First-principles data

When RbAgSrI4 (space group P2_1/m, no. 11) is calculated with r2SCAN+rVV10, the volume is 40.2 Å³/atom. We ran r2SCAN+U on CuMnIrO6 (space group P-1) and found that its mean Bader basin volume (Cu) is 9.4 Å³, its mean Bader basin volume (Mn) is 6.5 Å³, its mean Bader basin volume (Ir) is 10.6 Å³ and its mean Bader basin volume (O) is 11.2 Å³. When Mn2HfTaO8 (space group Cmmm) is calculated with r2SCAN+U, the electrons per atom (filled shells, O 2p) is 4.9 and the band centre from the Fermi level (filled shells, O 2p) is -4.00 eV. When ScPtAg2 (space group I4/mmm, no. 139) is calculated with DFT-r2SCAN, the field gradient Vzz (Sc) is 1.57 ×10²¹ V/m², the field gradient's asymmetry (Sc) is 0.00, the quadrupole coupling size (Sc) is 8.34 MHz, the highest NQR line (Sc) is 1.79 MHz, the field gradient Vzz (Ag) is -2.11 ×10²¹ V/m² and the field gradient's asymmetry (Ag) is 0.00. We ran DFT-r2SCAN on CaAu2 (space group P6/mmm, no. 191) and found that its plasma frequency is 5.90 eV, its rms Fermi velocity is 9.94 ×10⁵ m/s, its resistivity times mean free path is 14.4 ×10⁻¹⁶ Ω m², its lowest plasma frequency is 4.74 eV, its highest plasma frequency is 6.40 eV and its resistivity times mean free path along best axis is 12.3 ×10⁻¹⁶ Ω m². When SrCuSn3 (space group Cmcm, no. 63) is calculated with DFT-r2SCAN, the unscreened plasma energy of free electrons is 4.44 eV, the least unscreened plasma energy over polarisations is 2.04 eV, the lowest plasmon is 12.48 eV, the plasmonic quality −ε1/ε2 at 633 nm is 0.20, the sunlight absorbed by an opaque piece is 37 % and the daylight through a 10 nm film is 25 %. We ran DFT-r2SCAN on CaPt2Ga5 (space group Immm, no. 71) and found that its plasma frequency is 5.18 eV, its rms Fermi velocity is 8.76 ×10⁵ m/s, its resistivity times mean free path is 17.0 ×10⁻¹⁶ Ω m², its lowest plasma frequency is 4.60 eV, its highest plasma frequency is 5.69 eV and its resistivity times mean free path along best axis is 13.9 ×10⁻¹⁶ Ω m². We ran DFT-r2SCAN on KGdBeF6 (space group P2_1/m, no. 11) and found that its magnetisation is 0.67 T.